AgS2Sb (P2/c), (0 0 1) surface, 16.2-Å-thick slab | HSE06 | average nearest-neighbor distance ⟨dNN⟩ 2.481 Å | film thickness (nucleus to nucleus) 13.88 Å | shortest nearest-neighbor distance 2.374 Å
CuIn3La3Pd2 (P31m), neutral copper on the indium site, 27-atom supercell | AM05 | average DOS within approximately ±0.4 eV of the Fermi level 0.627 states/eV per atom
VGaO3 (Cmcm), (110) surface, 9.0 Å film | BEEF-vdW (remark: not the ground state) | largest atomic spin magnetic moment 1.696 Bohr magnetons
Ti4CoAl3 (Cm) | HISS | computed energy gap 0.00 eV
Al2Ga3InN6 (P31m) | PBEsol | polycrystalline transverse sound velocity 4.259 km s⁻¹ | θD from elastic constants 622.7 K
Mg2ScZn (P4mm), (110) surface, 8.9 Å film | vdW-DF | work function 2.99 eV
NbNiPZr (P21/m), (0 1 0) surface, 3.6-Å-thick slab | PET-OMat-S (machine-learned potential) | E_surf 2.09 J/m^2
Ge7Sn5 (P2), substitutional indium on the germanium site (site 4 of 4), 1/14 substitution | PBEsol | ΔE_sub 0.35 eV
BiCl6CsMn (P312), (11-20) surface, 13.7-Å-thick slab | HSE06 | E_surf 0.14 J/m^2
Cl6Fr2NaTl (Fm-3m), substitutional bromine on the chlorine site, 4.17% Br substitution | r2SCAN+rVV10 | computed electronic gap between occupied and empty levels 2.214 eV
AlAsGa2Se3 (Cm), (0 1 0) surface, 7.7-Å-thick slab | LDA (remark: doubtful: the cells may differ in a second way, such as a distortion that only some of them made, so their differences needn't come from the stated change) | computed minimum vertical band gap 1.583 eV
Na2O3Pd (C2/m), substitutional lithium on the sodium site (site 2 of 3), 1/12 substitution | HSE06 | computed widest band gap in the vicinity of the Fermi level 2.816 eV | computed electronic gap between occupied and empty levels 2.816 eV
CS3Tl2 (C2/c) | r2SCAN | volume 25.6 Å³ per atom
CMgTi2 (R-3m), substitutional silicon on the carbon site, 1/7 substitution | HSE06 | ΔE_sub 2.93 eV
Co2Fe3Pd (P4/mmm), (1 1 0) surface, 3.8-Å-thick slab | PBEsol+SOC | work function 4.83 eV
Br6K2V (C2/m), (0 0 1) surface, 5.9-Å-thick slab | r2SCAN | largest atomic spin magnetic moment 1.087 Bohr magnetons
AgZnTe2 (I-42d) | PET-OMat-S (machine-learned potential) | incompressibility 40 GPa
BiCaIO2 (I4mm), (1 0 0) surface, 4.0-Å-thick slab | r2SCAN+D3(BJ) | valence band maximum below the vacuum level 5.82 eV
Pb4S5Sn (C2/m), neutral interstitial sulfur, 30-atom supercell, referenced to the pure elements | vdW-DF3-opt1 (remark: doubtful: it includes the strain energy of another functional's geometry) | E_form 1.28 eV
InRuSn (P4/mbm) | PBEsol | average DOS within approximately ±0.4 eV of the Fermi level 0.582 states/eV per atom
AuBa2Cu (Fm-3m), (1 1 0) surface, 8.2-Å-thick slab | r2SCAN | work function 2.35 eV
Ga2Al2PSb2As (Pmm2) | r2SCAN | electron effective mass m* 0.15 m_e
Co3NiPd (R3m), substitutional iron on the cobalt site (next to 9 Co and 3 Ni), 8.33% Fe substitution | PBEsol | unit-cell edge length a 2.545 Å | cell length c 30.65 Å | mean distance between the dopant and its 12 nearest neighbours 2.503 Å | relative change in volume per atom 0.325 %
GdOs2Si2 (I4/mmm), substitutional gold on the osmium site, 1/10 substitution | r2SCAN | average DOS within approximately ±0.4 eV of the Fermi level 0.455 states/eV per atom | spin polarization ratio near the Fermi energy -6.15 % | total spin moment ms of the cell 35.64 Bohr magnetons | largest atomic spin magnetic moment 6.815 Bohr magnetons
SSe7Sn2Ti2 (Cm), 2D form, thickness of 2 layers | r2SCAN+D3(BJ) | average DOS within approximately ±0.2 eV of the Fermi level 0.184 states/eV per atom
MoS7SeTa3 (R3m), neutral sulfur vacancy (site 4 of 7), 36-atom supercell, referenced to the pure elements | MACE-MPA-0 (machine-learned potential) (remark: doubtful: it includes the strain energy of another functional's geometry) | E_form 2.43 eV
PRhTa (Pnma), (0 0 1) surface, 14.3-Å-thick slab | r2SCAN | average DOS within approximately ±0.2 eV of the Fermi level 0.665 states/eV per atom
Cd2Zn3S4Se (Imm2), (100) surface, 7.9 Å film | r2SCAN+SOC (remark: doubtful: it includes the strain energy of another functional's geometry) | E_surf 0.45 J/m^2
F6LiTc (Fm-3m), neutral lithium vacancy, 32-atom supercell, referenced to the pure elements | r2SCAN (remark: doubtful) | E_form 4.63 eV
B2C2Sr (P4/mbm), (1 0 0) surface, 10.8-Å-thick slab | r2SCAN | CBM depth below vacuum 3.72 eV
hexagonal BiK3 (P63/mmc) | r2SCAN | unit-cell edge length a 6.174 Å | cell length c 10.95 Å; vs measured: a = 6.178, c = 10.933 Å (LT, Na3As type, phase stable below 673 K)
Pd2TeSe2S (P21), (100) surface, 6.1 Å film | rev-vdW-DF2 | computed minimum vertical band gap 0.832 eV